Computed values

PBEsol run on tetragonal CaYSe₂ (P4/mmm, #123) finished: bulk modulus = 70 GPa
r2SCAN+rVV10 run on tetragonal Rb₂HfCl₄Br₂ (I4/mmm, #139) finished: energy of formation = -2.26 eV per atom
PBEsol run on tetragonal SrAlPd₂Ga (I4̄m2, #119) finished: calculated band gap = 0.00 eV
LDA run on rhombohedral MgSnCl₆ (R3̄, #148) finished: mean electronic relative permittivity = 3.870, long-wavelength refractive index (mean over directions) = 1.967
r2SCAN run on hexagonal InSn (P6̄m2, #187) finished: lattice constant a = 3.322 Å, lattice constant c = 5.590 Å, density = 7.261 g/cm³, mean distance to the nearest neighbour = 3.322 Å
r2SCAN run on NiAs-type BaO finished: lattice constant a = 3.787 Å, lattice constant c = 6.617 Å, density = 6.197 g/cm³, mean distance to the nearest neighbour = 2.742 Å, shortest distance from Ba to its first shell of neighbours = 2.742 Å, longest distance from Ba to its first shell of neighbours = 2.742 Å [measured: BaO (cubic, Fm-3m): density = 5.992 g/cm³ (single crystal, 298 K)]
PET-OMat-S (machine-learned potential) run on hexagonal Zr₃IrGa₅ (P6̄2m, #189) finished: volume = 17.7 Å³ per atom
r2SCAN+SOC run on tetragonal HgHf₂Ti (P4/mmm, #123), lattice parameters set to MgHf₂Ti values (remark: doubtful) finished: density of states within about 0.2 eV of the Fermi level = 0.805 states/eV per atom
HSE06 run on SrCuO6I (P312), -0.75% uniaxial strain along [1-100] finished: mean transverse strain = 0.247 %
r2SCAN run on orthorhombic W₂RuNi (Pmm2, #25), +2% strain along [001], no Poisson relaxation (remark: doubtful: the average over energy may be far from the value at the Fermi level itself, and can even change the other way) finished: density of states within about 0.2 eV of the Fermi level = 0.912 states/eV per atom
r2SCAN run on tetragonal BaLa₃Pd (I4mm, #107) finished: energy of formation = -0.15 eV per atom
SevenNet-l3i5 (machine-learned potential) run on rhombohedral La₂OSeF₂ (R3̄m, #166) finished: elastic constant C44 = 37.17 GPa, Poisson's ratio (Hill average) = 0.302, longitudinal speed of sound in a polycrystal = 4.833 km/s, transverse speed of sound in a polycrystal = 2.575 km/s, elastic Debye temperature = 323.1 K
LDA run on tetragonal TaIrCoNi (I4̄m2, #119) finished: calculated band gap = 0.00 eV
PET-MAD-S 1.6+D3(BJ) (machine-learned potential) run on trigonal Sc₂InN₃ (P3̄m1, #164), at 4 gigapascals finished: volume = 11.3 Å³ per atom
HSE03 run on tetragonal LaRuRhP₂ (I4̄m2, #119) finished: volume = 17.6 Å³ per atom
PET-OMat-S (machine-learned potential) run on MgMoCu2 (P4/mmm) finished: elastic constant C44 = 93.22 GPa, Poisson's ratio (Hill average) = 0.321, longitudinal speed of sound in a polycrystal = 5.006 km/s, transverse speed of sound in a polycrystal = 2.571 km/s, elastic Debye temperature = 353.1 K
PET-OMat-S (machine-learned potential) run on monoclinic BeIn₂SnAs₂P₂ (C2, #5) (remark: without LO-TO splitting) finished: top optical phonon = 517 cm⁻¹
r2SCAN run on monoclinic ZrSiN₂O (Cc, #9) finished: density = 3.526 g/cm³, mean distance to the nearest neighbour = 1.727 Å, lattice constant a = 10.10 Å, lattice constant b = 5.701 Å, lattice constant c = 5.346 Å, β of the conventional cell = 91.12 °
HSE06 run on Hf3Al2B4 (R32) finished: energy of formation = -0.57 eV per atom
TPSS run on monoclinic Ag₂B₂S₃Se (C2, #5) finished: volume = 16.7 Å³ per atom
PBEsol run on monoclinic Mg₃Zn₃S₂TeSe₃ (Cm, #8) finished: mean electron mass = 0.15 electron masses
PBEsol run on LiAgF2 (P63/mmc) finished: lowest optical phonon at the zone centre (negative if imaginary) = 21.12 cm⁻¹, mean electronic relative permittivity = 3.568, long-wavelength refractive index (mean over directions) = 1.889, birefringence (extraordinary less ordinary index) = -0.111
SevenNet-0 (machine-learned potential) run on VNb3C2N2 (P3m1) finished: bulk modulus = 281 GPa
PBEsol run on orthorhombic HfGeO₄ (Pmn2₁, #31) finished: transverse speed of sound in a polycrystal = 3.750 km/s, elastic Debye temperature = 560.7 K
HSE06 run on Hf4ZnO2S (P-6m2) finished: density of states within about 0.2 eV of the Fermi level = 0.488 states/eV per atom
LDA run on cubic Zn₂Si (Fm3̄m, #225), -2% isotropic strain within the (001) plane (remark: without LO-TO splitting) finished: top optical phonon = 271 cm⁻¹
mBEEF run on orthorhombic Cs₂Sn₂Cl₅I (Amm2, #38), -1% isotropic strain within the (001) plane finished: calculated band gap = 1.36 eV
HSE06 run on cubic PdCu₄Sb (F4̄3m, #216), at 8 gigapascals (remark: without LO-TO splitting) finished: top optical phonon = 351 cm⁻¹
PBEsol run on RbCs4F5 (C2/m) finished: volume = 25.5 Å³ per atom
PBEsol run on pyroxene-type BiGaO₃, +1.5% isotropic strain within the (010) plane (remark: without LO-TO splitting) finished: top optical phonon = 698 cm⁻¹
LDA run on monoclinic ScPS₂Se₂ (C2, #5) finished: transverse speed of sound in a polycrystal = 2.293 km/s, elastic Debye temperature = 267.6 K
LDA (VWN) run on LaIr3B2 (P6/mmm) finished: density of states within about 0.2 eV of the Fermi level = 0.386 states/eV per atom